N-doped Σ3 (111)[1-10] coherent twin grain boundary of fcc Ir, interstitial, 5.21 solute atoms per nm²
functional: r2SCAN
d$_{min}$(N-Ir): 1.92 angstrom
Bader partial charge on the N solute: -0.92 e
segregation-induced normal expansion of the grain boundary, relative to the undecorated boundary: 0.37 angstrom